- InAl3P4 (P-43m), point defect La_In, atomically ordered alloy: HSE06 dNN(La–P) at q = +1 2.76 Å, lanthanum displacement from the lattice site in the +1 charge state 0.35 Å, dNN(La–P) at q = 0 2.75 Å, lanthanum displacement from the lattice site in the 0 charge state 0.05 Å